Computed values

DFT-r2SCAN predicts that Pt3B (P6_322) has a permittivity at 633 nm (ε1) of -5.3 and a permittivity at 633 nm (ε2) of 18. r2SCAN+rVV10 gives BaSrPdGa (R3m) a permittivity at 633 nm (ε1) of -6.6 and a permittivity at 633 nm (ε2) of 8.5. DFT-r2SCAN gives Ba2Sr3In2 (C2/m) a shear modulus of 7.2 GPa, a Young's modulus of 18.7 GPa, a Poisson ratio of 0.30, a density of 4.07 g/cm³, a hydrostatic bulk modulus of 13.2 GPa and a universal anisotropy index of 6.1. r2SCAN+rVV10 predicts that C16H28N2O16S2 (P-1) has an energy above hull of 126 meV/atom, a cohesive energy of 4.57 eV/atom and a density of 1.66 g/cm³.